Ge4SSe3 (No. 2), O on the Se site (OSe), ordered compound, not a random alloy, Wyckoff site 2i, 3 × Ge at d_avg = 2.56 Å by r2SCAN+rVV10 → distance from the O atom to its nearest neighbour, Ge (charge 0) 2.00 Å, displacement of the O atom from the lattice site (charge 0) 0.59 Å